Computed values

Within r2SCAN+U, the CrGaCu₂O₄ (011̄1) surface (space group P3̄m1) (top layer a half layer of O, then a half layer of CuO, a half layer of Ga, a half layer of CuO, a half layer of O and Cr) is found to have a calculated E_g,surf of 0.99 eV. Within r2SCAN with HSE06 band edges, a Mg self-interstitial in Mg₂SeO₃F₂ (space group Pnma) (remark: further charges may be stable) is found to have a number of unpaired electrons in the +2 charge state of 0.00, a number of unpaired electrons in the +1 charge state of 1 and a number of unpaired electrons in the 0 charge state of 0.00. The Hf-Hf pair (Hf_Si–Hf_Si) in α-quartz silica was studied in r²SCAN, where its complex binding energy ((Hf_Si–Hf_Si) (q = 0) from Hf_Si (q = 0) + Hf_Si (q = 0), positive if bound) equals -0.24 eV and its complex binding energy ((Hf_Si–Hf_Si) (q = -1) from Hf_Si (q = -1) + Hf_Si (q = 0), positive if bound) equals 0.38 eV. Within r2SCAN+rVV10, the Bi₄Hg₃Sb₂ (011) surface (space group P1̄) (top layer a half layer of Hg, then Bi₂Sb, pattern: 1 of 2 that end so) is found to have an average surface stress (f_xx + f_yy)/2 (positive in tension) of -0.4 N/m. Within r²SCAN, a dilute Nb solute in W3Fe3N (space group Fd-3m) (remark: it replaces W) is found to have a dissolution enthalpy under solute-saturated conditions of 0.71 eV and a volume change ΔV of 2.0 Å³ per solute atom. Within r2SCAN+rVV10, the Sr₂SeS (100) surface (space group P4/mmm) (top layer a half layer of SrS, then SrSe) is found to have an average surface stress (f_xx + f_yy)/2 (positive in tension) of 0.4 N/m. Within r²SCAN, a (102̄)-oriented surface of AgZnPO₄ (silver zinc phosphate) (space group P2₁/c) (top layer O, then ZnO, from the bulk band edges) is found to have a VBM depth below vacuum of 6.65 eV. Within r2SCAN+rVV10 with HSE06 band edges, a N dopant on a Se site in Al₂Cu₂Te₃Se (space group C2) is found to have a trap level E_t − E_v (−/0) of 0.06 eV and a trap depth E_c − E_t (−/0) of 1.99 eV. O vacancy in KIO4 (space group I41/a) (in equilibrium with the phases into which the crystal would decompose) was studied in r2SCAN with HSE06 band edges (remark: further charges may be stable), where its E_f(q = +1, E_F = E_VBM) equals -1.23 eV and its E_f(q = 0, E_F = E_VBM) equals 0.01 eV. Within r²SCAN, Zr₇S₁₂ (space group P1̄) is found to have a heat of formation of -1.82 eV atom⁻¹. Within HSE, the AlAgTeS (111̄) surface (space group Cc) (top layer Te, then Al, from the bulk band edges) is found to have an electron affinity (EA) of 3.69 eV. Within r2SCAN+rVV10, the SrKPS₄ (010) surface (space group Pnma) (top layer a half layer of S, then KSrPS₂) is found to have an average surface stress (f_xx + f_yy)/2 (positive in tension) of -0.1 N/m. Within r2SCAN+U, the Mo₂Ca₃O₇ (110) surface (space group Cc) (top layer O (out of CaO), then Ca (out of CaO) and MoO₃ and, on the other side, top layer O (out of CaO), then Ca (out of CaO) and MoO₂) is found to have an averaged surface energy E_surf of 1.26 J m-2, an E_SS − E_V (filled surface states) of 0.14 eV and a tensile surface stress averaged over both faces and all in-plane directions of 0.6 N/m. A F monovacancy in C₁₃H₈AgF₃N₂O₃S₂ (space group P1̄) (Wyckoff position 2i (0.33, 0.92, 0.91), chemical potentials set by the decomposition products) was studied in r2SCAN+rVV10 with HSE06 band edges, where its E_f(q = +1, E_F = E_VBM) equals 1.53 eV, its E_f(q = 0, E_F = E_VBM) equals 1.40 eV and its E_f(q = -1, E_F = E_VBM) equals 4.33 eV. AlLiCs₂P₂ (space group Ibam) was studied in r2SCAN+rVV10 (remark: The free layer's ionisation energy lies outside the usual range, so it may be wrong), where its layer thickness z_max − z_min from atomic coordinates equals 5.92 Å, its interlayer d-spacing of the bulk equals 8.24 Å and its minimum interatomic separation between neighbouring layers equals 3.97 Å. In experiments on AlN (P63mc), the ionisation energy is 9.5 eV (air-exposed epitaxial film, unchanged after sputter and anneal, synchrotron ARUPS). A (110)-oriented surface of AlN (aluminum nitride) (space group P4₂/mnm) (top layer a half layer of Al₂N₂, then AlN, from the bulk band edges) was studied in r²SCAN, where its VBM depth below vacuum equals 6.14 eV. Within HSE, the Al₃LaO₆ (110) surface (space group C2/c) (top layer O, then LaAlO₂, from the bulk band edges) is found to have an electron affinity (EA) of 3.43 eV. A Cl dopant on a S site in HfS₂ (hafnium disulfide) (space group P6₃/mmc) (in the growth limit that most favours this defect) was studied in r2SCAN+rVV10 with HSE06 band edges, where its E_f(q = +1, E_F = E_VBM) equals -1.29 eV and its E_f(q = 0, E_F = E_VBM) equals 0.56 eV. the Cu₂Ca₄BaN₄ (001) surface (space group P4/ncc) (top layer 4 Ca, then 4 N, from the bulk band edges) was studied in HSE, where its VBM depth below vacuum equals 2.76 eV. Diffusion of interstitial Sb in ordered zinc-blende SiGe (1- charge state) was studied in r²SCAN, where its barrier to migration along the (1 1̄ 1̄) plane equals 0.89 eV and its upper bound on the 3D migration barrier equals 0.89 eV. A Cr dopant on a C site in 4H-silicon carbide (site 2a: 0 0 0.19) was studied in r2SCAN with HSE06 band edges (remark: further charges may be stable), where its ZPL for capture of a valence-band hole (initial charge state 0) equals 2.14 eV, its Franck–Condon shift for hole capture at charge 0 equals 0.51 eV, its average phonon energy ⟨ħω⟩ for hole trapping at a defect of charge 0 equals 63 meV, its Huang–Rhys factor S (lower bound, hole capture, q = 0) equals 8.2, its classical barrier ΔE_b for non-radiative hole capture in the 0 charge state equals 1.29 eV and its free-to-bound emission peak (radiative hole capture, initial q = 0) equals 1.63 eV. A (101̄0)-oriented surface of MoN (molybdenum mononitride) (space group P6₃/mmc) (top layer N, then 2 Mo) was studied in r²SCAN, where its average surface stress (f_xx + f_yy)/2 (positive in tension) equals 2.1 N/m. Within r2SCAN with HSE06 band edges, a Se-on-B antisite in AgBSe₂ (space group I4̄2d) (in the growth limit that most favours this defect) (remark: further charges may be stable) is found to have an E_f(q = 0, E_F = E_VBM) of 1.70 eV, an E_f(q = -1, E_F = E_VBM) of 2.54 eV, an E_f(q = -2, E_F = E_VBM) of 4.18 eV and an E_f(q = -3, E_F = E_VBM) of 6.19 eV. Within r2SCAN with HSE06 band edges, interstitial Sc in Sc2SeS2 (space group Immm) (in the growth that favours it most) (remark: further charges may be stable) is found to have an E_f(q = +3, E_F = E_VBM) of -4.23 eV, an E_f(q = +2, E_F = E_VBM) of -2.64 eV and an E_f(q = +1, E_F = E_VBM) of -0.58 eV.